{"formula": "Nb + Ag system (two neutral atoms in free space)", "case": "lowest state found, E(AB) − E(A) − E(B)", "xc": "scalar-relativistic PBE0", "remark": "not checked against measurements", "interaction energy (0.3 Å apart) [eV]": 11299.2, "interaction energy (0.35 Å apart) [eV]": 7763.3, "interaction energy (0.4 Å apart) [eV]": 5379.4, "interaction energy (0.45 Å apart) [eV]": 3803.8, "interaction energy (0.5 Å apart) [eV]": 2781.8, "interaction energy (0.6 Å apart) [eV]": 1593.2}